First-principles data

MgSiSb₂ (space group Pna2₁), (010)-oriented surface, 9.0 Å slab | GGA-PBE | ⟨d_NN⟩ 2.629 Å | film thickness measured between the outermost atomic centers 7.899 Å | smallest interatomic separation 2.487 Å
SnSiO4 (space group Cmmm), (010) surface, 13.0 Å film | GGA-PBEsol (remark: doubtful: it includes the strain energy of another functional's geometry) | surface energy γ 1.25 J/m²